Calculated properties

With r²SCAN+rVV10 shifted to the HSE06 gap, we obtain for C2HO2Cl3 (P21/c) a long-wavelength limit of the optical refractive index n_∞ of 1.65, a high-frequency dielectric constant of 2.73, a real part of the complex refractive index at 589 nm of 1.67, a birefringence Δn at long wavelengths of 0.110, a Δn(589 nm) of 0.116 and an Abbe number (ν_d) of 49.

Calculations on BaAu4 (I4/mmm) with r2SCAN yield an absorption cross section per particle volume (C_abs/V) for a small sphere immersed in water, 400 to 700 nm of 24 μm²/μm³ and an absorption cross section per particle volume (C_abs/V) for a small sphere immersed in water, 700 to 1350 nm of 5.7 μm²/μm³.

Calculations on Ta3O6N (Cm) with GW (G₀W₀@r²SCAN) yield a calculated smallest valence-to-conduction band separation at the same k-point of 3.98 eV, a Z factor at the valence band edge of 0.77, a quasiparticle renormalization factor Z at the CBM of 0.80, a calculated band gap including spin-orbit coupling of 3.57 eV and a calculated min. direct gap (incl. SOC) of 3.96 eV.

With r2SCAN, we obtain for ScHfPtZn (F-43m) a heat of formation of -0.73 eV atom⁻¹.

Calculations on MgNiRuIn (F-43m) with r2SCAN yield an occupation n_3d per Ni atom of 9.0, an E_F-referenced center of mass of the occupied Ni 3d partial DOS of -1.50 eV, an occupation n_4d per Ru atom of 7.8, an E_F-referenced center of mass of the occupied Ru 4d partial DOS of -1.58 eV, an occupation n_5s per In atom of 1.2 and an E_F-referenced center of mass of the occupied In 5s partial DOS of -6.34 eV.

With r2SCAN, we obtain for Sc3Rh2Al9 (Immm) a free-carrier plasma energy without interband screening of 3.05 eV, a minimum Drude plasma frequency over polarization directions of 2.66 eV, a position of the lowest plasmon resonance of 15.77 eV, a solar absorptance of an opaque sample of 43 %, a luminous transmittance T_lum for a 10 nm thin film of 21 % and a width of the hyperbolic frequency range of 0.00 eV.

With r2SCAN, we obtain for Ca₃RuO₆ (P2₁/c) a DOS at the Fermi level of 0.38 per eV per atom.

With r²SCAN+rVV10, we obtain for Rb₂ThSnTe₄ (P2/m) a m_e* of 0.83 mₑ.